{"compound": "HfO2", "space_group": "Pca21", "system": "Mg atom occupying a Hf lattice site adjacent to a La atom occupying a Hf lattice site, charge 0, spin 1/2, about C1 symmetry, nucleus: O with 2 Hf at 2.11 to 2.17 Å and 1 Mg at 2.46 Å, with the most spin", "method": "HSE06 hybrid DFT", "remark": "the electron may be partly the host's own", "net p spin on the atom (in its PAW sphere) [electrons]": 0.647}
{"compound": "monoclinic ZrO2", "space_group": "P21/c", "system": "Al on Zr's site next to N on O's site, charge -1, spin 1/2, on the O site with 3 Zr at a mean 2.09 Å, about C1 symmetry, nucleus: O with 4 Zr at 2.13 to 2.31 Å, 3.07 Å from the atom with the most spin", "method": "HSE06 hybrid DFT", "remark": "this charge is never the stable one", "net p spin on the atom (in its PAW sphere) [electrons]": 0.008}